According to harmonic transition-state theory on RPBE//rev-vdW-DF2, the reaction SiI3N(C(CH3)(NCH3))(CH3)* → Me-amd* + SiI3* on Si-terminated IrSi(011) (axes b < a < c) (Me-amd: N,N'-dimethylacetamidinate) (remark: a lower, chelated state may have been missed; the path may rise further; a lower path, on which other bonds change too, may exist; only an estimate, as no saddle converged; further bonds break past the saddle; the reactant is unbound in this method, so this means little) has a log10 of the forward rate constant in s⁻¹ (200 °C) of 3.2, a log10 of the forward rate constant in s⁻¹ (300 °C) of 4.8 and a log10 of the forward rate constant in s⁻¹ (400 °C) of 6.0.